DFT results

At the scalar-relativistic LDA level, an isolated pair of neutral C and P atoms (lowest electronic state found, head-on collision, by centre-of-mass energy) (remark: not checked against measurements) shows a turning-point distance for a collision energy of 1000 eV of 0.2953 Å and a turning-point distance for a collision energy of 3000 eV of 0.1665 Å.
At the harmonic transition-state theory on r2SCAN+rVV10//rev-vdW-DF2 level, the reaction WBr5* → WBr4* + Br* on W(110) (remark: the same calculation in rev-vdW-DF2 missed its lab check on barriers; it probably has a faster way to split; further bonds break past the saddle) shows a lg(k_fwd/s⁻¹) at 200 °C of 12.1, a lg(k_fwd/s⁻¹) at 300 °C of 12.1, a lg(k_fwd/s⁻¹) at 400 °C of 12.1, a log10 kb (s⁻¹ per site, unit coverages) at 300 °C of 1.1 and a log₁₀ of the surface reaction probability per collision from the gas phase at 300 °C of 0.0.
According to r2SCAN+rVV10//rev-vdW-DF2, the elementary step CHCHCCCH* → CHCHC* + CHC* on NiSi(111) with mixed Ni/Si termination (remark: the same calculation in rev-vdW-DF2 missed its lab check; no saddle was found on the path) has a top of the proposed energy profile, referenced to the adsorbed reactant of 1.69 eV.
According to optB86b-vdW, a 4-layer stack of InSe in AbbA BccB AbbA BaaB stacking (stacking listed bottom to top, anions in uppercase) (remark: not checked against measurements) has a valence band edge referenced to the upper vacuum level of -5.610 eV and a CBM vs. vacuum (top surface) of -4.933 eV.
According to transition-state theory on HSE06-D3(BJ)//r2SCAN+rVV10, the reaction O-InMe2* + H2O → O-InMe(OH)* + CH4 (co-reactant's ligand exchange; following O-H* + InMe3 → O-InMe2* + CH4; the grafted In is bonded to one O and one OH of the surface) on hydroxylated rutile SnO2(110), with 4.7 terminal OH and 4.7 bridging OH per nm² (1.29 nm² cell) (remark: r2SCAN+rVV10 missed its lab check on barriers; a lower path may exist; sensitive to the slab's thickness) has a log₁₀ of the rate of crossing the barrier from the gas, per free site, in s⁻¹, at p = 1 Torr and T = 100 °C of -3.5, a log₁₀ of the rate of crossing the barrier from the gas, per free site, in s⁻¹, at p = 1 Torr and T = 200 °C of -2.2, a log₁₀ of the rate of crossing the barrier from the gas, per free site, in s⁻¹, at p = 1 Torr and T = 300 °C of -1.4, a log₁₀ of the rate of crossing the barrier from the gas, per free site, in s⁻¹, at p = 1 Torr and T = 400 °C of -0.8, a log10 of the rate coefficient in s⁻¹ for crossing the barrier out of the adsorbed state at 100 °C of -1.6 and a log10 of the rate coefficient in s⁻¹ for crossing the barrier out of the adsorbed state at 200 °C of 1.5.
According to DD-PBE0, H interstitial in amorphous In-Ga-O (In:Ga = 1:2) (180-atom cell, configuration 1, Fermi energy at the conduction band edge, ½H₂ reference) (remark: a learned potential made the glass; not checked against measurements) has a lowest defect formation energy over all sites, charge state +1 of -0.43 eV and a formation energy at the energetically preferred site for net charge -1, taking only the hydride form for the -1 state of 0.04 eV.
At the harmonic transition-state theory on r2SCAN+rVV10//rev-vdW-DF2 level, the fragmentation of adsorbed SiH₃SiH into SiH₃ and SiH adspecies on Si-terminated TaSi₂(101̄2) (remark: the same calculation in rev-vdW-DF2 missed its lab check on barriers) shows a lg(k_fwd/s⁻¹) at 200 °C of 4.5, a lg(k_fwd/s⁻¹) at 300 °C of 6.0, a lg(k_fwd/s⁻¹) at 400 °C of 7.1 and a log10 kb (s⁻¹ per site, unit coverages) at 300 °C of 4.1.
At the hybrid DFT (HSE06) level, arsenic at an interstitial site in cuprite cuprous oxide (remark: this charge state isn't settled) shows a shortest As–O bond length, q = +1 of 1.80 Å and a shortest As–O bond length, q = -1 of 1.84 Å.
At the transition-state theory on ωB97M(2)//PBE0-D3(BJ) level, the gas-phase reaction B(vinyl)3 → BH(vinyl)2 + C2H2 (remark: not checked against measurements) shows a log10[k∞(200 °C)/s⁻¹] of -8.9, a log10[k∞(300 °C)/s⁻¹] of -4.7 and a log10[k∞(400 °C)/s⁻¹] of -1.8.
According to rev-vdW-DF2, the elementary step C₂H₅* → CH₃* + CH₂* on Si-terminated RhSi(011) in the MnP structure (b < a < c setting) has a carbon–carbon distance in the transition structure (bond being broken) of 2.11 Å, an abs(ν_imag) at the TS, rigid slab of 422 cm^-1, a Q_ads^TS (Bader, net) of -0.54 e and a zero-point energy correction to the forward activation energy of -0.10 eV.
According to RPBE + Boltzmann transport with electron-phonon scattering, InTaS2 (P-6m2) (remark: the same calculation in r2SCAN missed its lab check; the phonons aren't converged) has a phonon-limited electrical resistivity along a at 295 K of 39.2 μΩ-cm, a c-axis phonon-limited resistivity at 295 K of 68.5 μΩ-cm, a 295 K lattice-scattering resistivity ρph (harmonic mean over the three principal axes) of 45.8 μΩ-cm and an electron mean free path λ at 295 K, from the ρλ product and the phonon-limited resistivity of 4.50 nm.
At the r2SCAN+rVV10 level, single Sn atom on freestanding pristine monolayer WS₂ in the 1H phase (remark: not checked against measurements; assumes that the spin changes freely) shows a penetration barrier through the sheet from the landing site of 7.28 eV.
According to HSE06 on r2SCAN geometries, a Zn atom (bonded to 4 O; 3.30 Å from the defect) at interstitial H (charge -1; as H on metal; nearest metals Zn at 1.7 Å, Zn at 1.9 Å, Ga at 2.4 Å, Ga at 3.2 Å and Zn at 3.3 Å) in amorphous Ga-Zn oxide (Ga:Zn = 1:1) (remark: such values missed their lab check; a learned potential made the glass; usually not the lowest form at this charge; the sign means little, as η is near 1) has a ⁶⁷Zn quadrupole coupling constant (C_Q) of -22.5 MHz.
According to ωB97M-V/SMD//B3LYP-D4, HF-mediated Ge–O cleavage of Ge(OH)₃-OSi(OH)₃ in water (cluster model for the oxide of SiGe) (microsolvated by 3 extra waters, 1 mol/L etchant, associative route) (remark: this method missed its lab check) has a ΔG‡ at 25 °C (maximum rise in G from the reactants or any prior minimum) of 30.1 kJ/mol, a common logarithm of the transition-state theory (TST) rate per bond per second in 1 molar etchant at 25 °C of 7.5 and a common logarithm of the per-bond second-order rate constant k2 in L mol⁻¹ s⁻¹ (Eyring theory, 25 °C, infinite dilution) of 7.5.
According to r2SCAN ΔSCF on r2SCAN+rVV10 geometries, a C atom (in C2H6Si; bonded to 3 H and Si; C-Si 1.88 Å) of the adsorbed product of the step O-H* + O-SiMe2(NMe2)* → (O)2SiMe2* + HNMe2 (earlier: SiMe2(NMe2)2 binds at O-H and loses NMe2 as HNMe2) on amorphous InGaZnO₄ with 6.9 OH groups/nm² (adsorption density 0.86 nm⁻²) (remark: its lab check passed, but had no case like this; one small patch, and a learned potential made the glass; the surface is metastable, as it has a lower form; the product may have lower forms) has a C 1s BE (vs. E_vac of the adsorbate-free surface, one-point calibration to experiment) of 288.76 eV.
At the r2SCAN+rVV10 level, a Ru atom (bonded to 7 C) of intact adsorbed tricarbonyl(1,3-cyclohexadiene)ruthenium on clean Cu(111) surface (adsorption density 1.14 nm⁻²) (remark: at best metastable, as a reacted form is lower) shows a smallest bonded Ru–C distance of 1.87 Å, a max. Ru-C bond distance of 2.45 Å and a Δz above the uppermost heavy atom of the adsorbate-free surface of 2.5 Å.
At the r2SCAN+rVV10 level, MoO₂Cl₂ adsorbed on hydroxylated bixbyite In₂O₃(111) with 3.4 × 10¹⁴ bridging OH per cm² (molecular adsorbate, areal density 0.56 nm⁻²) (remark: a bond of the surface opens) shows a net Bader charge of the adsorbate of -0.43 e and a change in vacuum level on adsorption of 0.87 eV.
At the HSE06 on r2SCAN+rVV10 geometries level, Ca/Hf co-substituted wurtzite GaN with cation-site fractions of 12.5% Ca and 12.5% Hf (stress-free, single Ga₃₆Ca₆Hf₆N₄₈ special quasirandom structure, lowest-barrier path found without constraints for polarization reversal in 48 formula units) shows a theoretical bandgap (at the transition state) of 2.42 eV.
According to harmonic transition-state theory on rev-vdW-DF2, the reaction MoO2(NH)Br* → MoO2Br* + NH* on Mo/N-terminated β-Mo2N(001) (remark: this method missed its lab check on barriers; the program warned about an electronic state) has a lg(k_fwd/s⁻¹) at 200 °C of 1.7, a lg(k_fwd/s⁻¹) at 300 °C of 3.8 and a lg(k_fwd/s⁻¹) at 400 °C of 5.3.
According to HSE06 ΔSCF, an O atom (bonded to 3 Al at 1.74 to 1.90 Å; 2.6 Å from the defect's centre; 4.7 Å into the amorphous Al2O3 from the interface) at an O vacancy (charge +2; 5.4 Å into the amorphous Al2O3 from the interface) in a stack of a-Al₂O₃/β-Ga₂O₃(2̄01) (remark: atoms' shifts narrowly missed their lab check; one small model of the interface; the glass has partly ordered; includes a wider rearrangement of the stack; atoms move off their sites; includes this model's interface dipole) has a core-level O 1s binding-energy shift (relative to the mean line inside the β-Ga2O3 without the defect) of 0.66 eV.
At the HSE06 (partly with r2SCAN force constants) + T-matrix and Boltzmann transport level, Ti on Ga's site in beta-Ga2O3 (C2/m) (octahedral Ga site, charge +1, no free-carrier scattering, 1e20 defects/cm³, averaged over directions) (remark: the same calculation in r2SCAN missed its lab check on dopants that give free carriers; the defect's scattering is probably a little low; the change in the bonds probably reaches beyond the atoms calculated) shows a lattice thermal conductivity κL at 300 K for a boundary mean free path of 20 nm of 5.41 W/m·K, a lattice thermal conductivity κL at 300 K for a boundary mean free path of 100 nm of 8.64 W/m·K and a lattice thermal conductivity κL at 300 K for a boundary mean free path of 1000 nm of 13.0 W/m·K.
At the LAK on r2SCAN geometries level, Si3Ge (P-4m2) with B on 3.12% of the Ge sites (3.8×10²⁰ cm⁻³) (ordered alloy, periodic array of neutral dopants, at the undoped r2SCAN lattice, no spin-orbit coupling) (remark: not checked against measurements) shows an εv − εF for the undoped host with a jellium background at matched hole concentration of 0.182 eV.
According to rev-vdW-DF2//r2SCAN+rVV10, the reaction CH3* + H* → CH4(g) (recombinative desorption) at two neighbouring rebonded atoms at a step's foot (Ge-CH3 and Ge-H) on stepped silicon (001)-(2×1) surface, rebonded SB edge structure, all other surface sites capped by H (4.73 nm² simulation cell) (remark: not checked against measurements; a state with two lone dangling bonds may have a lower, spin-polarized form) has a ΔE_rxn (separated products) of 1.19 eV, an energy of reaction to the adsorbed products (desorption not included) of 1.06 eV and a desorption energy E_des (gaseous product) of 0.13 eV.
At the r2SCAN+rVV10 level, AlEt3 adsorbed on Si(100)-(2×1), with one H on each dimer atom (molecular adsorbate, areal density 0.85 nm⁻²) (remark: not checked against measurements; counts from the monomer, though the vapour can be largely dimers) shows an adsorption energy (negative if bound) of -0.68 eV.